Calculations on Ba2LaO6Ta in R-3 (+1.5% uniaxial deformation along [1-100], cell otherwise fixed) with rSCAN (remark: doubtful) yield a m_e* of 0.83 m0. With DFT-PBEsol, we obtain for SrGeTe2 in P4/mmm (on the lattice of CaGeTe2) a m_e* of 0.09 m0. With rev-vdW-DF2, we obtain for GeI3 in R-3 a m_e* of 0.94 m0. Calculations on AgCuGa2S3Te in Cm with vdW-DF (remark: doubtful: the gap is so narrow that the bands may be inverted) yield a m_e* of 0.11 m0. With DFT (LDA), we obtain for Mg2SnO4 in C2/m a m_e* of 0.29 m0. Calculations on ordered Zn0.4Cd0.6S0.2Se0.8 in Imm2 with TASK yield a m_e* of 0.17 m0. Calculations on AtI3Si in Pmn2_1 (pressurized to 4 GPa) with revTPSS yield a m_e* of 0.50 m0. Calculations on Ba3MgSe9Ta2 in P-3m1 with TASK yield a m_e* of 0.28 m0. With DFT-PBEsol, we obtain for AgAs2K5 in R-3m a m_e* of 0.18 m0. Calculations on AsBGaN in Cmm2 with mTASK yield a m_e* of 0.29 m0. With r2SCAN+D4, we obtain for C14H4Te12 in P21 (remark: doubtful) a m_e* of 5.41 m0. With rVV10, we obtain for RhC6N6H3 in P-31m (remark: doubtful: it relaxed to a cell whose proportions differ from the given one's by over 8%) a m_e* of 2.02 m0. Calculations on FGaS in P3m1 (pressurized to 2 GPa) with rVV10 yield a m_e* of 0.26 m0. With DFT-r2SCAN, we obtain for GeHfO3 in Pm-3m (pressurized to 9 GPa) a m_e* of 0.29 m0. With DFT (LDA), we obtain for AgK5O2Se in P4/mmm ([001] axis strained uniaxially by +2%) a m_e* of 0.48 m0. Calculations on CCuN in P6mm (+1.2% (11-20) biaxial strain) with SCAN+rVV10 (remark: doubtful) yield a m_e* of 0.31 m0.